Computed values

[r²SCAN with HSE06 band edges] Cu₂GeS₃ (space group Imm2), copper-site vacancy, at the defect's most favorable μ limit: formation energy with Fermi level at valence band top (charge 0) = 0.72 eV, formation energy with Fermi level at valence band top (charge -1) = 0.75 eV
[DFT-r2SCAN] B19 MoIr (space group Pmma), neutral molybdenum-site vacancy, Mo-rich: formation energy = 3.3 eV
[r²SCAN+rVV10] Al2Te5 (space group C2/m), (001) surface, ending in half a plane of Te over Te and AlTe: tensile surface stress averaged over directions = 0.1 N/m
[DFT-r2SCAN] Sr₂ZnGe₂OS₆(201) (space group P4̄2₁m), outermost layer S, subsurface S: outer atoms move out from slab middle (S) = -0.11 Å
[DFT-HSE06] CdInAsS (space group R3m), Tb on Cd's site (remark: 4f levels left out): transition level above valence band (+1/0) = 0.91 eV, transition level below conduction band (+1/0) = 0.00 eV
[r²SCAN+rVV10 with HSE06 band edges] ordered Mg₀.₅Cd₀.₅Se (space group P4̄m2), cadmium-site vacancy: emission width at 300 K (electron capture at charge -1) = 0.40 eV
[r²SCAN with HSE06 band edges] Zn₃GaAlSe₆ (space group R3), gallium-on-aluminum antisite, at the defect's most favorable μ limit: formation energy with Fermi level in mid gap = 0.01 eV
[DFT-r2SCAN] baddeleyite-type HfO₂, lanthanum on the hafnium site complexed with sulfur on the oxygen site (remark: a level of La_Hf–S_O may be missing): metastable transition level above valence band (+2/+1) = 0.53 eV, metastable transition level above valence band (+1/0) = 1.75 eV, metastable transition level above valence band (0/-1) = 1.28 eV